Simulation summary

Within r2SCAN, an O atom (bonded to 1 In and 2 Ga; 2.85 Å from the defect) at interstitial H (charge -1; as a hydroxyl; nearest metals Ga at 2.4 Å, Ga at 2.8 Å, Zn at 2.8 Å, In at 2.9 Å and In at 3.1 Å) in amorphous multicomponent oxide with In, Ga and Zn cations in a mole ratio of 2:3:1 (remark: such values missed their lab check; a learned potential made the glass; it may ionize in a larger cell; metals trap two of the electrons, and in HSE06 such forms are almost never as stable as charge +1; includes a lasting rearrangement of the glass) is found to have a ¹⁷O quadrupole coupling C_Q (eQV_zz/h) of 5.49 MHz and a quadrupole asymmetry parameter η of 0.39. An O atom (bonded to 3 In and 1 Zn; 2.80 Å from the defect) at an O vacancy with one H 2.6 Å away (charge -1; as H on metal; the missing O was bonded to 3 In; the metals nearest to the vacant site are In at 1.7 Å, In at 1.8 Å, In at 2.3 Å, In at 3.1 Å and Ga at 3.4 Å) in amorphous In-Ga-Zn oxide (In:Ga:Zn = 2:1:1) was studied in HSE06 on r²SCAN geometries (remark: such values missed their lab check; a learned potential made the glass; it may ionize in a larger cell; metals trap two of the electrons, and in HSE06 such forms are almost never as stable as charge +1; the sign means little, as η is near 1), where its ¹⁷O quadrupole coupling C_Q (eQV_zz/h) equals -1.24 MHz. Within r2SCAN, an O atom (bonded to 2 In and 2 Zn; 2.68 Å from the defect) at interstitial H (charge -1; as H on metal; nearest metals Zn at 1.7 Å, Zn at 1.8 Å, In at 2.9 Å, Zn at 3.0 Å and Zn at 3.2 Å) in amorphous InZnO_x (In/Zn = 1/2) (remark: such values missed their lab check; a learned potential made the glass; usually not the lowest form at this charge) is found to have a ¹⁷O quadrupole coupling C_Q (eQV_zz/h) of 2.38 MHz and a quadrupole asymmetry parameter η of 0.87. An O atom (bonded to 2 In and 2 Ga at 1.87 to 2.36 Å) in amorphous InGaO_x (In/Ga = 1/2) (defect-free quenched configuration #7) was studied in r²SCAN with semicore states (remark: such values missed their lab check; a learned potential made the glass), where its ¹⁷O quadrupole coupling C_Q (eQV_zz/h) equals 2.38 MHz. An O atom (bonded to 1 Ga and 3 Zn at 1.87 to 2.15 Å) in amorphous GaZnO_x (Ga/Zn = 1/5) (defect-free quenched configuration #6) was studied in r²SCAN with semicore states (remark: such values missed their lab check; a learned potential made the glass), where its ¹⁷O quadrupole coupling C_Q (eQV_zz/h) equals 1.92 MHz. An O atom (bonded to 3 In and 1 Zn at 1.90 to 2.22 Å) in amorphous InZnO_x (In/Zn = 5/1) (defect-free quenched configuration #6) was studied in r²SCAN with semicore states (remark: such values missed their lab check; a learned potential made the glass), where its ¹⁷O quadrupole coupling C_Q (eQV_zz/h) equals -2.35 MHz. An O atom (bonded to 2 In, 1 Ga and 1 Zn; 3.83 Å from the defect) at interstitial H (charge -1; as a hydroxyl; nearest metals Ga at 2.3 Å, In at 2.7 Å, Zn at 2.7 Å, In at 2.9 Å and In at 3.0 Å) in amorphous multicomponent oxide with In, Ga and Zn cations in a mole ratio of 2:1:3 was studied in LAK on r²SCAN geometries (remark: such values missed their lab check; a learned potential made the glass; the structure isn't a minimum in HSE06; it may ionize in a larger cell; metals trap two of the electrons, and in HSE06 such forms are almost never as stable as charge +1), where its ¹⁷O quadrupole coupling C_Q (eQV_zz/h) equals -2.26 MHz. Within r2SCAN, an O atom (bonded to 3 Ga; 3.95 Å from the defect) (the lower in coupling of 2 such) at interstitial H (charge +1; as a hydroxyl; nearest metals Ga at 2.4 Å, Ga at 2.5 Å, Ga at 2.7 Å, Ga at 3.0 Å and Ga at 3.5 Å) in a-Ga₂O₃ (remark: such values missed their lab check; a learned potential made the glass; includes a lasting rearrangement of the glass; the sign means little, as η is near 1) is found to have a ¹⁷O quadrupole coupling C_Q (eQV_zz/h) of -4.39 MHz and a quadrupole asymmetry parameter η of 0.93. An O atom (bonded to 2 In, 1 Ga and 1 Zn at 1.85 to 2.43 Å) in amorphous In-Ga-Zn oxide (In:Ga:Zn = 3:2:1) (defect-free, quenched sample 8) was studied in LAK on r²SCAN geometries (remark: such values missed their lab check; a learned potential made the glass), where its ¹⁷O quadrupole coupling C_Q (eQV_zz/h) equals -3.08 MHz. An O atom (neighbours Ga at 1.88 Å (which has 4 O), Ga at 2.04 Å (4 O), Ga at 2.04 Å (4 O), In at 2.19 Å (6 O); 2.34 Å from the defect) at interstitial H (charge -1; as H on metal; nearest metals Ga at 1.6 Å, Ga at 1.9 Å, Ga at 2.6 Å, Ga at 2.9 Å and Ga at 3.0 Å) in amorphous In-Ga oxide (In:Ga = 1:5) was studied in r2SCAN (remark: such values missed their lab check; a learned potential made the glass; usually not the lowest form at this charge; the sign means little, as η is near 1), where its ¹⁷O quadrupole coupling C_Q (eQV_zz/h) equals -2.29 MHz and its quadrupole asymmetry parameter η equals 0.93. Within HSE06 on r²SCAN geometries, an O atom (bonded to 2 In and 1 Zn; 3.51 Å from the defect) at interstitial H (charge +1; as a hydroxyl; nearest metals Zn at 2.5 Å, Ga at 2.5 Å, Zn at 2.5 Å, In at 2.7 Å and In at 2.7 Å) in amorphous In-Ga-Zn oxide (In:Ga:Zn = 2:1:2) (remark: such values missed their lab check; a learned potential made the glass; includes a lasting rearrangement of the glass) is found to have a ¹⁷O quadrupole coupling C_Q (eQV_zz/h) of 3.82 MHz. An O atom (of a hydroxyl; neighbours Zn at 1.91 Å (which has 3 O), Zn at 1.95 Å (4 O); H at 0.968 Å; 0.97 Å from the defect) at interstitial H (charge +1; as a hydroxyl; nearest metals Zn at 2.5 Å, Zn at 2.6 Å, Ga at 3.3 Å, Zn at 3.4 Å and In at 3.4 Å) in amorphous InGaZnO4 of low density (5.24 g/cm³) was studied in HSE06 on r²SCAN geometries (remark: such values missed their lab check; a learned potential made the glass; includes a lasting rearrangement of the glass; the sign means little, as η is near 1), where its ¹⁷O quadrupole coupling C_Q (eQV_zz/h) equals -6.78 MHz and its quadrupole asymmetry parameter η equals 0.96. An O atom (bonded to 3 In and 1 Zn; 2.95 Å from the defect) at an O vacancy holding one H (charge -1; as H on metal; the missing O was bonded to 2 In, 1 Ga and 1 Zn; nearest metals Zn at 2.0 Å, Ga at 2.1 Å, In at 2.3 Å, In at 2.5 Å and In at 3.2 Å) in amorphous In-Ga-Zn oxide (In:Ga:Zn = 3:1:1) was studied in r2SCAN (remark: such values missed their lab check; a learned potential made the glass; it may ionize in a larger cell; metals trap two of the electrons, and in HSE06 such forms are almost never as stable as charge +1; the sign means little, as η is near 1), where its ¹⁷O quadrupole coupling C_Q (eQV_zz/h) equals -2.03 MHz and its quadrupole asymmetry parameter η equals 0.97. Within LAK on r²SCAN geometries, an O atom (bonded to 2 In and 1 Ga; to 3 In and 1 Ga without the defect; 2.61 Å from the defect) at interstitial H (charge -1; as a hydroxyl; nearest metals Ga at 2.4 Å, In at 2.5 Å, In at 2.7 Å, In at 2.7 Å and In at 2.8 Å) in amorphous In-Ga oxide (In:Ga = 2:1) (remark: such values missed their lab check; a learned potential made the glass; metals trap two of the electrons, and in HSE06 such forms are almost never as stable as charge +1) is found to have a ¹⁷O quadrupole coupling C_Q (eQV_zz/h) of -3.11 MHz. An O atom (bonded to 1 Ga and 2 Zn; 3.58 Å from the defect) at interstitial H (charge +1; as a hydroxyl; nearest metals Zn at 2.4 Å, Ga at 2.4 Å, Zn at 2.5 Å, Zn at 2.7 Å and Ga at 2.9 Å) in amorphous GaZnO_x (Ga/Zn = 1/2) was studied in HSE06 on r²SCAN geometries (remark: such values missed their lab check; a learned potential made the glass), where its ¹⁷O quadrupole coupling C_Q (eQV_zz/h) equals 5.94 MHz. Within r²SCAN with semicore states, an O atom (bonded to 1 Ga and 2 Zn at 1.80 to 1.94 Å) (the higher in coupling of 2 such) in amorphous GaZnO_x (Ga/Zn = 1/1) (defect-free quenched configuration #7) (remark: such values missed their lab check; a learned potential made the glass) is found to have a ¹⁷O quadrupole coupling C_Q (eQV_zz/h) of 4.49 MHz. An O atom (bonded to 2 Ga and 1 Zn; 3.58 Å from the defect) at interstitial H (charge +1; as a hydroxyl; nearest metals Ga at 2.3 Å, Ga at 2.8 Å, Ga at 2.9 Å, Zn at 2.9 Å and Ga at 3.1 Å) in amorphous GaZnO_x (Ga/Zn = 5/1) was studied in r2SCAN (remark: such values missed their lab check; a learned potential made the glass), where its ¹⁷O quadrupole coupling C_Q (eQV_zz/h) equals 5.38 MHz and its quadrupole asymmetry parameter η equals 0.19. Within LAK on r²SCAN geometries, an O atom (neighbours Ga at 1.89 Å (which has 4 O), Zn at 2.00 Å (4 O), In at 2.15 Å (5 O), Zn at 2.16 Å (3 O); 2.4 Å from the defect) at an O vacancy (charge 0; the missing O was bonded to 1 Ga and 3 Zn; nearest metals Zn at 1.5 Å, Ga at 2.2 Å, Zn at 2.4 Å, Zn at 2.6 Å and Ga at 3.1 Å) in amorphous multicomponent oxide with In, Ga and Zn cations in a mole ratio of 1:3:6 (remark: such values missed their lab check; a learned potential made the glass; it may ionize in a larger cell) is found to have a ¹⁷O quadrupole coupling C_Q (eQV_zz/h) of -2.44 MHz and a quadrupole asymmetry parameter η of 0.69. Within r²SCAN with semicore states, an O atom (bonded to 3 In and 1 Zn at 2.06 to 2.30 Å) in amorphous InZnO_x (In/Zn = 1/1) (defect-free quenched configuration #6) (remark: such values missed their lab check; a learned potential made the glass) is found to have a ¹⁷O quadrupole coupling C_Q (eQV_zz/h) of -1.86 MHz. Within r²SCAN with semicore states, an O atom (bonded to 3 Ga at 1.83 to 1.94 Å) in amorphous multicomponent oxide with In, Ga and Zn cations in a mole ratio of 1:4:1 (defect-free quenched configuration #6) (remark: such values missed their lab check; a learned potential made the glass) is found to have a ¹⁷O quadrupole coupling C_Q (eQV_zz/h) of 5.70 MHz. Within LAK on r²SCAN geometries, an O atom (bonded to 3 Ga at 1.83 to 1.99 Å) in amorphous GaZnO_x (Ga/Zn = 2/1) (defect-free quenched configuration #4) (remark: such values missed their lab check; a learned potential made the glass) is found to have a ¹⁷O quadrupole coupling C_Q (eQV_zz/h) of 5.28 MHz. An O atom (bonded to 4 In; 3.11 Å from the defect) at an O vacancy with one H 2.8 Å away (charge -1; as H on metal; the missing O was bonded to 4 In; the metals nearest to the vacant site are In at 1.8 Å, In at 2.1 Å, In at 2.1 Å, In at 2.6 Å and In at 3.7 Å) in a-In₂O₃ was studied in LAK on r²SCAN geometries (remark: such values missed their lab check; a learned potential made the glass; it may ionize in a larger cell; metals trap two of the electrons, and in HSE06 such forms are almost never as stable as charge +1), where its ¹⁷O quadrupole coupling C_Q (eQV_zz/h) equals -2.24 MHz. Within LAK on r²SCAN geometries, an O atom (bonded to 3 In and 2 Zn at 2.11 to 2.39 Å) in amorphous InZnO_x (In/Zn = 2/1) (defect-free quenched configuration #4) (remark: such values missed their lab check; a learned potential made the glass) is found to have a ¹⁷O quadrupole coupling C_Q (eQV_zz/h) of 1.80 MHz. An O atom (bonded to 3 In and 1 Zn at 2.03 to 2.35 Å) in amorphous multicomponent oxide with In, Ga and Zn cations in a mole ratio of 10:1:1 (defect-free quenched configuration #6) was studied in r²SCAN with semicore states (remark: such values missed their lab check; a learned potential made the glass), where its ¹⁷O quadrupole coupling C_Q (eQV_zz/h) equals 1.46 MHz.